- tetragonal Pd₂In₂Bi in P4/mbm: r2SCAN meta-GGA permittivity at 633 nm (ε1) -14, permittivity at 633 nm (ε2) 24
- trigonal ordered Mg₀.₂Hg₀.₈Se in P3m1: r2SCAN+rVV10 nearest neighbours (Mg–Se) 2.58 Å, nearest neighbours (Hg–Se) 2.65 Å
- Tl2U3Se6 in C2/m: r2SCAN+rVV10 largest spin moment within a sphere 2.41 μB
- orthorhombic ZrSbSe in Immm: r2SCAN meta-GGA resistivity times mean free path along worst axis 287 ×10⁻¹⁶ Ω m²
- orthorhombic ReAl₆ in Cmcm: r2SCAN meta-GGA formation energy -0.21 eV per atom
- trigonal K₃AgMn₂Br₈ in P3̄m1: r2SCAN+U+rVV10 distance to the next valence band of its spin 0.19 eV
- tetragonal Pt₉Zn₂In in P4/mmm: r2SCAN meta-GGA resistivity times mean free path along worst axis 11.6 ×10⁻¹⁶ Ω m²
- tetragonal Mn₂Pd₉Ag in P4/mmm: r2SCAN meta-GGA magnetic moment 0.00 μB per atom